Crystal & Space group & Case & Functional & Minimum optical phonon frequency ω_min at the Γ point (imaginary modes negative) [cm⁻¹] \\
\hline
C2H4O2SSe & Pc & - & rVV10 & 33.34 \\
Sr2Lu2O5 & No. 123 & - & SOGGA & -82.69 \\
ScAuPd & No. 123 & - & PBEsol & 70.56 \\
delafossite CuInO2 & No. 166 & uniaxial [1-100] strain of -0.5% & LDA & 118.5 \\
Fe3GaAl2 & P4/mmm & - & LDA & 162.9 \\
MgTaAu6 & No. 123 & - & r²SCAN & 40.78 \\
ordered HgTe0.5S0.5 & No. 123 & - & PET-OMat-S (machine-learned potential) & -47.70 \\
U2OsC2 & No. 139 & under biaxial strain of +3.6% in the (001) plane, other dimensions fixed & PBEsol & 86.38 \\
Ni5CoCu4Bi2 & No. 8 & - & MACE-MPA-0 (machine-learned potential) & 61.76 \\
Pb4CdTe5 & No. 12 & - & GFN1-xTB (tight binding) & 52.58 \\
wurtzite ZnTe & No. 186 & - & MACE-MPA-0 (machine-learned potential) & 42.14 \\
Ga2SeS & P-6m2 & - & rev-vdW-DF2 & 18.14 \\